{"compound": "BaSbH", "space_group": "P1", "method": "GGA-PBEsol", "remark": "doubtful", "harmonic mean of the directional hole effective masses [m0]": 0.540}
{"compound": "La2O3", "space_group": "Pnma", "system": "+1% (100) biaxial strain", "method": "GGA-PBEsol", "harmonic mean of the directional hole effective masses [m0]": 2.416, "total energy per atom referenced to zero strain [meV atom⁻¹]": 1.485, "avg. in-plane stress (+ = tension) [GPa]": 1.683}
{"compound": "CuPN2", "space_group": "I-42d", "system": "-0.8% uniaxial strain along [001]", "method": "GGA-PBEsol", "harmonic mean of the directional hole effective masses [m0]": 1.761, "median optical transition energy [eV]": 7.318, "total energy per atom referenced to zero strain [meV atom⁻¹]": 0.429, "uniaxial stress (tension positive) [GPa]": -1.717}
{"compound": "CClN", "space_group": "R3m", "method": "TASK", "harmonic mean of the directional hole effective masses [m0]": 2.309}
{"compound": "C4H5NO3", "space_group": "P2_12_12_1", "system": "2 GPa", "method": "r2SCAN+D3(BJ)", "remark": "doubtful", "harmonic mean of the directional hole effective masses [m0]": 5.688}
{"compound": "double perovskite Ca2LaNbO6", "system": "+1% strain along [001], no Poisson relaxation", "method": "r²SCAN", "harmonic mean of the directional hole effective masses [m0]": 3.308, "total energy per atom referenced to zero strain [meV atom⁻¹]": 0.631, "uniaxial stress (tension positive) [GPa]": 1.813}
{"compound": "Zn2Al2N2SO", "space_group": "Pm", "method": "vdW-DF-C09", "harmonic mean of the directional hole effective masses [m0]": 0.524}
{"compound": "RbHg2InTe4", "space_group": "I222", "method": "vdW-DF-cx", "remark": "doubtful", "harmonic mean of the directional hole effective masses [m0]": 1.200}
{"compound": "Lu2Al3P3S3", "space_group": "Pmm2", "method": "N12", "harmonic mean of the directional hole effective masses [m0]": 1.353}
{"compound": "K2ZrPoO6", "space_group": "Fm-3m", "method": "SCAN+rVV10", "remark": "doubtful", "harmonic mean of the directional hole effective masses [m0]": 1.463}
{"compound": "C3H12AlN", "space_group": "R3m", "method": "r2SCAN+D3(BJ)", "remark": "doubtful", "harmonic mean of the directional hole effective masses [m0]": 3.487}
{"compound": "rosiaite-type PbSb2O6", "system": "+1.5% axial strain in the [1-100] direction", "method": "GGA-PBEsol", "harmonic mean of the directional hole effective masses [m0]": 0.678, "total energy per atom referenced to zero strain [meV atom⁻¹]": 1.477, "uniaxial stress (tension positive) [GPa]": 2.253}
{"compound": "MgCdH4F8", "space_group": "F222", "method": "r²SCAN", "remark": "doubtful", "harmonic mean of the directional hole effective masses [m0]": 1.928}
{"compound": "CsBe4As3", "space_group": "P4/mmm", "method": "GGA-PBEsol", "harmonic mean of the directional hole effective masses [m0]": 0.245}
{"compound": "SbAlO3", "space_group": "Cm", "method": "r2SCAN+rVV10", "harmonic mean of the directional hole effective masses [m0]": 0.966}
{"compound": "Sr2Y2O5", "space_group": "P4/mmm", "method": "r²SCAN", "remark": "doubtful", "harmonic mean of the directional hole effective masses [m0]": 1.292}